Formula & observed & Theory & Remark & Electron barrier [eV] & Hole barrier [eV] \\
\hline
cubic CaF$_2$(110) contacted by cubic FeCo(110) & - & r2SCAN+rVV10 with HSE06 band edges & this method failed a lab check: a barrier's change between two metals on one substrate & 3.36 & 6.13 \\
Pt deposited on InP(110) & Pt on InP: Schottky barrier for electrons 0.54 eV (300 K, n-type), Schottky barrier for holes 0.72 eV ((100) face, p-type, in air) & r2SCAN with HSE06 band edges & this method failed a lab check: a barrier's change between two contacts on one III–V crystal; this method failed a lab check: a barrier's change between two nitrides or other such compounds on Si or Ge & 0.45 & 0.88 \\
CoSi$_2$ deposited on GaAs(110) & - & r2SCAN with HSE06 band edges & this method failed a lab check: a barrier's change between two contacts on one III–V crystal; this method failed a lab check: a barrier's change between two nitrides or other such compounds on Si or Ge & 0.63 & 0.60 \\
Pm-3m NbO(100) on P42/mnm MgF2(100) & - & r2SCAN+rVV10 with HSE06 band edges & this method failed a lab check: a barrier's change between two metals on one substrate & 1.74 & 7.89 \\
Co$_2$Si deposited on Si(111), with segregated Sb & - & r2SCAN with HSE06 band edges & this method failed its lab check & 0.05 & 1.07 \\
Nb3Sb on Ge(110) & - & r2SCAN with HSE06 band edges & this method failed its lab check & 0.44 & 0.21 \\
Er$_2$Pt deposited on 3C-SiC(100) & - & r2SCAN with HSE06 band edges & this method failed its lab check; 4f levels left out & 0.50 & 1.72 \\
cubic AlSb(110) contacted by hexagonal Pd$_2$Si(11$\bar{2}$1) & - & r2SCAN+rVV10 with HSE06 band edges & this method failed a lab check: a barrier's change between two metals on one substrate & 0.99 & 0.57 \\
P4/mmm SrNb4O6(001) on I-4 InPS4(100) & - & r2SCAN+rVV10 with HSE06 band edges & this method failed a lab check: a barrier's change between two metals on one substrate & 1.97 & 1.50 \\
OsO$_2$ deposited on Si(111) & - & r2SCAN with HSE06 band edges & this method failed its lab check & 0.55 & 0.57 \\
monolayer ZrSe$_3$ on a Td-WTe$_2$ electrode & - & r2SCAN+rVV10 with HSE06 band edges & this method failed a lab check: a barrier's change between two contacts, against spectra & 0.371 & 0.853 \\
Zr$_5$Si$_3$ deposited on InGaAs$_2$(001) & - & r2SCAN with HSE06 band edges & this method failed a lab check: a barrier's change between two contacts on one III–V crystal; this method failed a lab check: a barrier's change between two nitrides or other such compounds on Si or Ge & -0.16 & 0.67 \\